DFT results

rVV10 gives C6Al2Cl10N2Se4 (space group P-1) (remark: doubtful) an electron band mass of 1.83 m_0. SCC-DFTB+LJ (tight binding) gives C4H10S (space group P1) an electron band mass of 4.96 m_0.